First-principles data

Compound, System, Functional, Remark, Stable charge across the gap of In0.5Ga0.5As [e]
As on Ga's site with added H near the interface of Al2O3 on cation-terminated In0.5Ga0.5As(001), "3.1 Å into the In0.5Ga0.5As from interface 1, the upper cation-terminated (001) face of In0.5Ga0.5As against Al2O3", HISS, one site in one model; shallow levels aren't counted; the passivant doesn't stay bonded at the defect, 1